a-ZrO2/Hf3Sb interface by r2SCAN with HSE06 band edges (remark: a learned potential made the glass; doubtful) -> φ_Bp 4.211 eV
largely disordered MgSr on amorphous ZrO2 with 7 O/nm² between them by r2SCAN with HSE06 band edges (remark: a learned potential made the glass; doubtful) -> φ_Bp 4.378 eV
crystalline V3AlN4 on amorphous HfO2 with 4.5 O/nm² between them by r2SCAN with HSE06 band edges (remark: a learned potential made the glass; doubtful) -> φ_Bp 2.729 eV
a-ZrO2/largely disordered AlPd interface, with 7 interfacial O atoms per nm² by r2SCAN with HSE06 band edges (remark: a learned potential made the glass; doubtful) -> φ_Bp 3.72 eV